DB_N (Si–N–Si site) in the vicinity of the SiO₂-on-Si₃N₄ interface (4.4 Å from interface 1 on the amorphous Si₃N₄ side) was studied in DFT-r2SCAN (remark: one site in one model; one charge is only metastable; the glass itself may hold the carrier; the same calculation in HSE06 missed its lab check), where its E_t − E_v (+1/0), a-Si₃N₄ equals -0.25 eV.